{"formula": "O adsorbed on clean GaAs(110), coverage 26.6 nm⁻²", "case": "removal of one surface atom as AsO(g), 1.35 nm² slab cell", "xc": "rev-vdW-DF2//r²SCAN+rVV10", "remark": "not checked against measurements; a rebuilt layer, which a real surface needn't reach; an upper bound", "removal energy (at the easiest site found, with any ligands taken from the surface) [eV]": 4.50}
{"formula": "initially bare Au(111), after adsorbing 20.6 Cl per nm²", "case": "removal of one surface atom as AuCl3(g), 0.87 nm² cell", "xc": "RPBE//r²SCAN+rVV10", "remark": "not checked against measurements; a lower structure may exist; a rebuilt layer, which a real surface needn't reach; an upper bound", "removal energy (at the easiest site found, with any ligands taken from the surface) [eV]": -0.95}
{"formula": "initially bare Si(100), with buckled dimers (p(2×2)), after adsorbing 10.2 I per nm²", "case": "removal of one surface atom as SiI2(g), 1.18 nm² cell", "xc": "rev-vdW-DF2//r²SCAN+rVV10", "remark": "not checked against measurements; a rebuilt layer, which a real surface needn't reach; an upper bound", "removal energy (at the easiest site found, with any ligands taken from the surface) [eV]": 1.02}
{"formula": "hydroxylated β-Ga2O3(010) slab with terminal and bridging OH densities of 5.8 and 5.8 nm⁻², respectively, plus 5.8 adsorbed HF per nm²", "case": "removal of one surface atom as H2O(g), 1.37 nm² slab cell", "xc": "RPBE//r²SCAN+rVV10", "remark": "not checked against measurements; an upper bound; the starting surface has a lower form", "removal energy (at the easiest site found, with any ligands taken from the surface) [eV]": 0.52}
{"formula": "hydrogen-terminated (100) surface of Si0.5Ge0.5 in the 2×1 reconstruction, each dimer atom singly capped, following adsorption of 6.5 oxygen atoms per square nanometer", "case": "removal of one surface atom as SiH2(g), 1.23 nm² slab cell", "xc": "r²SCAN+rVV10", "remark": "not checked against measurements; a rebuilt layer, which a real surface needn't reach; an upper bound; one random arrangement of the alloy", "removal energy (at the easiest site found, with any ligands taken from the surface) [eV]": 4.82}
{"formula": "Ge(110) terminated with 1 ML H (one per top Ge atom) and loaded with 1.5 HCl/nm²", "case": "removal of one surface atom as GeH3(g), 1.36 nm² slab cell", "xc": "HSE06//r²SCAN+rVV10", "remark": "not checked against measurements; a rebuilt layer, which a real surface needn't reach; an upper bound", "removal energy (at the easiest site found, with any ligands taken from the surface) [eV]": 2.56}
{"formula": "bixbyite-type Y2O3(111) with 1.5 HBr per nm² adsorbed on the clean surface", "case": "removal of one surface atom as H2O(g), 1.94 nm² slab cell", "xc": "HSE06//r²SCAN+rVV10", "remark": "not checked against measurements; an upper bound", "removal energy (at the easiest site found, with any ligands taken from the surface) [eV]": 3.20}
{"formula": "anatase TiO2(001) with 10.9 HCl per nm² adsorbed on the clean surface", "case": "removal of one surface atom as H2O(g), 1.28 nm² slab cell", "xc": "rev-vdW-DF2//r²SCAN+rVV10", "remark": "not checked against measurements; a rebuilt layer, which a real surface needn't reach; an upper bound; may include the layer's own relaxation; the starting surface has a lower form", "removal energy (at the easiest site found, with any ligands taken from the surface) [eV]": 0.75}
{"formula": "F adsorbed on clean HfN(100), coverage 2.5 nm⁻²", "case": "removal of one surface atom as HfF(g), 0.81 nm² slab cell", "xc": "RPBE//r²SCAN+rVV10", "remark": "not checked against measurements; an upper bound", "removal energy (at the easiest site found, with any ligands taken from the surface) [eV]": 6.60}
{"formula": "initially unpassivated rhodium (111) surface with sulfur adsorbed to an areal density of 5.4 atoms/nm²", "case": "removal of one surface atom as Rh(g), 0.75 nm² slab cell", "xc": "rev-vdW-DF2//r²SCAN+rVV10", "remark": "not checked against measurements; an upper bound; r2SCAN+rVV10's magnetism here may be an artefact", "removal energy (at the easiest site found, with any ligands taken from the surface) [eV]": 7.65}
{"formula": "diamond(111), with one H on each top C atom, after adsorbing 9.1 O per nm²", "case": "removal of one surface atom as C(g), 0.88 nm² slab cell", "xc": "RPBE//r²SCAN+rVV10", "remark": "not checked against measurements; an upper bound", "removal energy (at the easiest site found, with any ligands taken from the surface) [eV]": 11.01}
{"formula": "initially bare Nb(110), after adsorbing 3.3 N per nm²", "case": "removal of one surface atom as Nb(g), 0.92 nm² cell", "xc": "rev-vdW-DF2//r²SCAN+rVV10", "remark": "not checked against measurements; an upper bound", "removal energy (at the easiest site found, with any ligands taken from the surface) [eV]": 8.56}
{"formula": "4H-SiC(000-1) slab whose top C atoms each carry one H, after adsorbing 6.1 HCl per nm²", "case": "removal of one surface atom as SiCl4(g), 0.98 nm² slab cell", "xc": "HSE06//r²SCAN+rVV10", "remark": "not checked against measurements; a rebuilt layer, which a real surface needn't reach; an upper bound; on the hexagonally stacked one of this polytype's two terraces", "removal energy (at the easiest site found, with any ligands taken from the surface) [eV]": 2.19}
{"formula": "initially unpassivated palladium (100) surface with chlorine adsorbed to an areal density of 0.8 atoms/nm²", "case": "removal of one surface atom as Pd(g), 1.21 nm² slab cell", "xc": "RPBE//r²SCAN+rVV10", "remark": "not checked against measurements; an upper bound; its electronic state is in doubt; r2SCAN+rVV10's magnetism here may be an artefact", "removal energy (at the easiest site found, with any ligands taken from the surface) [eV]": 3.38}
{"formula": "initially unpassivated cobalt (0001) surface with chlorine adsorbed to an areal density of 4.8 atoms/nm²", "case": "removal of one surface atom as CoCl3(g), 0.63 nm² slab cell", "xc": "rev-vdW-DF2//r²SCAN+rVV10", "remark": "not checked against measurements; an upper bound", "removal energy (at the easiest site found, with any ligands taken from the surface) [eV]": 6.81}
{"formula": "rearranged bare C54-TiSi2(001) carrying 7.7 adsorbed S per nm²", "case": "removal of one surface atom as Ti(g), 1.57 nm² slab cell", "xc": "rev-vdW-DF2//r²SCAN+rVV10", "remark": "not checked against measurements; a rebuilt layer, which a real surface needn't reach; an upper bound", "removal energy (at the easiest site found, with any ligands taken from the surface) [eV]": 7.21}
{"formula": "OH-terminated MgO(111) (initial bridging hydroxyl density 13.1 nm⁻²) with 3.3 OH/nm² exchanged for Br", "case": "removal of one surface atom as MgBr2(g), 0.92 nm² slab cell", "xc": "rev-vdW-DF2//r²SCAN+rVV10", "remark": "not checked against measurements; an upper bound", "removal energy (at the easiest site found, with any ligands taken from the surface) [eV]": 4.70}
{"formula": "initially bare InP(110), after adsorbing 2.7 F per nm²", "case": "removal of one surface atom as InF(g), 1.47 nm² cell", "xc": "HSE06//r²SCAN+rVV10", "remark": "not checked against measurements; a rebuilt layer, which a real surface needn't reach; an upper bound", "removal energy (at the easiest site found, with any ligands taken from the surface) [eV]": 2.50}
{"formula": "I adsorbed on clean TiN(100), coverage 11.2 nm⁻²", "case": "removal of one surface atom as TiI4(g), 0.71 nm² slab cell", "xc": "RPBE//r²SCAN+rVV10", "remark": "not checked against measurements; a rebuilt layer, which a real surface needn't reach; an upper bound", "removal energy (at the easiest site found, with any ligands taken from the surface) [eV]": -1.96}
{"formula": "initially bare Ag(111), after adsorbing 4.6 H per nm²", "case": "removal of one surface atom as Ag(g), 0.86 nm² cell", "xc": "r²SCAN+rVV10", "remark": "not checked against measurements; an upper bound", "removal energy (at the easiest site found, with any ligands taken from the surface) [eV]": 3.96}
{"formula": "initially clean monoclinic WO3(001) with 5.5 O per nm² each replaced by 2 F", "case": "removal of one surface atom as WO2F2(g), 1.08 nm² slab cell", "xc": "r²SCAN+rVV10", "remark": "not checked against measurements; a rebuilt layer, which a real surface needn't reach; an upper bound", "removal energy (at the easiest site found, with any ligands taken from the surface) [eV]": 2.14}
{"formula": "surface formed by adsorbing HCl on bare Cu2O(111) at an areal density of 4.8 nm⁻²", "case": "removal of one surface atom as CuCl(g), 1.24 nm² slab cell", "xc": "RPBE//r²SCAN+rVV10", "remark": "not checked against measurements; a rebuilt layer, which a real surface needn't reach; an upper bound", "removal energy (at the easiest site found, with any ligands taken from the surface) [eV]": 1.71}
{"formula": "rearranged form of hydroxylated tetragonal SrTiO3(001), SrO-ended, with OH that bridge two Sr and lattice OH, after adsorbing 5.0 HCl per nm²", "case": "removal of one surface atom as H2O(g), 1.21 nm² cell", "xc": "RPBE//r²SCAN+rVV10", "remark": "not checked against measurements; a rebuilt layer, which a real surface needn't reach; an upper bound", "removal energy (at the easiest site found, with any ligands taken from the surface) [eV]": 0.49}
{"formula": "initially bare α-MoO3(010) slab carrying 7.0 adsorbed HCl per nm²", "case": "removal of one surface atom as H2O(g), 1.29 nm² slab cell", "xc": "r²SCAN+rVV10", "remark": "not checked against measurements; a rebuilt layer, which a real surface needn't reach; an upper bound; the slab may be too thin", "removal energy (at the easiest site found, with any ligands taken from the surface) [eV]": 0.97}